Calculated properties

NiPtCuGa (space group Pmmm) / r2SCAN / interband ε2 (0.5 eV): 54 / interband ε2 (0.75 eV): 82 / interband ε2 (1 eV): 60 / interband ε2 (1.25 eV): 36 / interband ε2 (1.5 eV): 31 / interband ε2 (2 eV): 22
AuZn2 (space group Cmcm) / r2SCAN / interband ε2 (3 eV): 14 / interband ε2 (5 eV): 4.1
LaZn9Ga3 (space group C2/m) / r2SCAN / interband ε2 (3 eV): 15 / interband ε2 (5 eV): 4.6
B2 TiCu (space group Pm-3m) / r2SCAN / interband ε2 (0.5 eV): 80 / interband ε2 (0.75 eV): 52 / interband ε2 (1 eV): 24 / interband ε2 (1.25 eV): 15 / interband ε2 (1.5 eV): 11 / interband ε2 (2 eV): 14
CuAmOTe (space group P4/nmm) / r2SCAN / interband ε2 (0.5 eV): 23 / interband ε2 (0.75 eV): 13 / interband ε2 (1 eV): 4.3 / interband ε2 (1.25 eV): 3.0 / interband ε2 (1.5 eV): 2.4 / interband ε2 (2 eV): 0.42
Sc2Mn3Ni (space group P63/mmc) / r2SCAN / interband ε2 (0.5 eV): 50 / interband ε2 (0.75 eV): 43 / interband ε2 (1 eV): 42 / interband ε2 (1.25 eV): 32 / interband ε2 (1.5 eV): 30 / interband ε2 (2 eV): 20
Ca2MoNi3P4 (space group P-4m2) / r2SCAN / interband ε2 (3 eV): 11 / interband ε2 (5 eV): 9.3
CaMo2B6 (space group Immm) / r2SCAN / interband ε2 (3 eV): 11 / interband ε2 (5 eV): 10